Simulation summary

SnGe5Si8 in #160, neutral Si vacancy defect (Vac_Si) (site 8 of 8), periodic cell with 42 atoms / DFT-r2SCAN (remark: doubtful: a label or description may not fit the structure that was computed) / average outward breathing displacement of the defect's nearest neighbours: -0.536 Å
Mn2FeInN in #123, neutral Mn vacancy defect (Vac_Mn), periodic cell with 30 atoms / DFT-r2SCAN / average outward breathing displacement of the defect's nearest neighbours: 0.064 Å / greatest distance moved by any host atom: 0.115 Å
SnGeTe3 in #162, neutral Te on the Sn site (Te_Sn), periodic cell with 30 atoms / r²SCAN+rVV10 / average outward breathing displacement of the defect's nearest neighbours: -0.001 Å / greatest distance moved by any host atom: 0.073 Å
Zn2Sn2P3Sb in #5, neutral P vacancy defect (Vac_P) (site 1 of 2), periodic cell with 32 atoms / DFT-r2SCAN / average outward breathing displacement of the defect's nearest neighbours: 0.049 Å / greatest distance moved by any host atom: 0.443 Å
Li2RaGeSe4 in I-42m, neutral Ra vacancy, 32-atom cell / DFT-r2SCAN / average outward breathing displacement of the defect's nearest neighbours: -0.013 Å / greatest distance moved by any host atom: 0.142 Å
Mg2FeTaO6 in R3, neutral O vacancy (site 1 of 2), 40-atom cell / DFT-r2SCAN (remark: not the ground state) / average outward breathing displacement of the defect's nearest neighbours: 0.120 Å / greatest distance moved by any host atom: 0.313 Å
In3Al2N5 in #119, neutral N vacancy defect (Vac_N) (site 2 of 3), periodic cell with 50 atoms / DFT-r2SCAN / average outward breathing displacement of the defect's nearest neighbours: 0.033 Å / greatest distance moved by any host atom: 0.281 Å
Hg2Zn2S3Se in Pm, neutral S vacancy (site 3 of 3), 32-atom cell / DFT-HSE06 / average outward breathing displacement of the defect's nearest neighbours: -0.322 Å / greatest distance moved by any host atom: 0.767 Å
PtNiSb4 in #10, neutral Pt on the Sb site (Pt_Sb) (next to 2 Ni, 1 Pt and 1 Sb), periodic cell with 24 atoms / DFT-r2SCAN / average outward breathing displacement of the defect's nearest neighbours: -0.053 Å / greatest distance moved by any host atom: 0.327 Å
MgRhCu2 in #123, neutral Mg vacancy defect (Vac_Mg), periodic cell with 32 atoms / DFT-r2SCAN / average outward breathing displacement of the defect's nearest neighbours: -0.064 Å / greatest distance moved by any host atom: 0.073 Å
Hf3RhCu2Al3 in #157, neutral Rh on the Al site (Rh_Al), periodic cell with 54 atoms / DFT-r2SCAN / average outward breathing displacement of the defect's nearest neighbours: -0.011 Å / greatest distance moved by any host atom: 0.179 Å
HfSnPt2Se8 in #12, neutral Se vacancy defect (Vac_Se) (site 1 of 4), periodic cell with 24 atoms / r²SCAN+rVV10 / average outward breathing displacement of the defect's nearest neighbours: 0.079 Å / greatest distance moved by any host atom: 0.088 Å
La2Pd4CuGa3 in #115, neutral Ga on the Pd site (Ga_Pd) (site 2 of 3), periodic cell with 30 atoms / DFT-r2SCAN / average outward breathing displacement of the defect's nearest neighbours: 0.046 Å / greatest distance moved by any host atom: 0.182 Å
Ir7Pt in #225, neutral Ir vacancy defect (Vac_Ir) (next to 12 Ir), periodic cell with 32 atoms / DFT-r2SCAN / average outward breathing displacement of the defect's nearest neighbours: -0.008 Å / greatest distance moved by any host atom: 0.008 Å
NbW3 in P42/mmc, neutral Nb vacancy, 32-atom cell / DFT-r2SCAN / average outward breathing displacement of the defect's nearest neighbours: -0.042 Å / greatest distance moved by any host atom: 0.317 Å
Sc4Si3 in #220, neutral Si vacancy defect (Vac_Si), periodic cell with 28 atoms / DFT-r2SCAN / average outward breathing displacement of the defect's nearest neighbours: 0.052 Å / greatest distance moved by any host atom: 0.130 Å
HfVS4 in #164, neutral vanadium on the Hf site, periodic cell with 36 atoms / rVV10 / average outward breathing displacement of the defect's nearest neighbours: -0.106 Å / greatest distance moved by any host atom: 0.129 Å
scandium monoselenide in #194, neutral Se vacancy defect (Vac_Se) (site 1 of 2), periodic cell with 32 atoms / DFT-r2SCAN / average outward breathing displacement of the defect's nearest neighbours: -0.057 Å / greatest distance moved by any host atom: 0.078 Å
Cs2Pb2STe2 in #12, neutral Pb on the S site (Pb_S), periodic cell with 28 atoms / DFT-r2SCAN / average outward breathing displacement of the defect's nearest neighbours: 0.376 Å / greatest distance moved by any host atom: 0.430 Å
InGa6AsSb6 in P1, neutral Ga vacancy (site 3 of 6), 42-atom cell / DFT-r2SCAN / average outward breathing displacement of the defect's nearest neighbours: -0.259 Å / greatest distance moved by any host atom: 0.309 Å
Fe6PtPd in #123, neutral Fe vacancy defect (Vac_Fe) (next to 8 Fe and 4 Pd), periodic cell with 32 atoms / DFT-PBEsol / average outward breathing displacement of the defect's nearest neighbours: -0.045 Å / greatest distance moved by any host atom: 0.087 Å
YAgW2O8 in #12, neutral W vacancy defect (Vac_W) (4-fold site), periodic cell with 24 atoms / DFT-HSE06 / average outward breathing displacement of the defect's nearest neighbours: 0.365 Å / greatest distance moved by any host atom: 0.584 Å
BaCaRh2Ge2 in P4mm, neutral Ge-on-Rh antisite, 24-atom cell / DFT-r2SCAN / average outward breathing displacement of the defect's nearest neighbours: 0.137 Å / greatest distance moved by any host atom: 0.176 Å
TaSn3SSe7 in #6, neutral Se vacancy defect (Vac_Se) (site 3 of 7), periodic cell with 24 atoms / r²SCAN+D3(BJ) / average outward breathing displacement of the defect's nearest neighbours: 0.013 Å / greatest distance moved by any host atom: 0.237 Å
ZrIn2Ga in #123, neutral In vacancy defect (Vac_In), periodic cell with 32 atoms / DFT-r2SCAN / average outward breathing displacement of the defect's nearest neighbours: -0.078 Å / greatest distance moved by any host atom: 0.179 Å
Sc2SbTe in #166, neutral Sb vacancy defect (Vac_Sb), periodic cell with 28 atoms / DFT-r2SCAN / average outward breathing displacement of the defect's nearest neighbours: 0.061 Å / greatest distance moved by any host atom: 0.068 Å
Ta2Ru in Cmcm, neutral Ta vacancy (next to 6 Ru and 8 Ta), 36-atom cell / DFT-r2SCAN / average outward breathing displacement of the defect's nearest neighbours: -0.021 Å / greatest distance moved by any host atom: 0.111 Å
Sn5S6Se4 in #156, neutral S vacancy defect (Vac_S) (site 2 of 6), periodic cell with 45 atoms / r²SCAN+D3(BJ) / average outward breathing displacement of the defect's nearest neighbours: 0.080 Å / greatest distance moved by any host atom: 0.612 Å
Cd3S2Te in #186, neutral S vacancy defect (Vac_S) (site 2 of 2), periodic cell with 48 atoms / DFT-r2SCAN / average outward breathing displacement of the defect's nearest neighbours: -0.295 Å / greatest distance moved by any host atom: 0.951 Å
CsCu4S3 in #123, neutral Cs vacancy defect (Vac_Cs), periodic cell with 32 atoms / DFT-r2SCAN / average outward breathing displacement of the defect's nearest neighbours: 0.001 Å / greatest distance moved by any host atom: 0.035 Å
Fr2MgH4 in I4/mmm, neutral H vacancy (6-fold site), 35-atom cell / DFT-r2SCAN / average outward breathing displacement of the defect's nearest neighbours: 0.176 Å / greatest distance moved by any host atom: 0.176 Å
NaBa2Ni3O6 in #69, neutral Ba vacancy defect (Vac_Ba) (8-fold site), periodic cell with 24 atoms / DFT-r2SCAN / average outward breathing displacement of the defect's nearest neighbours: 0.070 Å / greatest distance moved by any host atom: 0.110 Å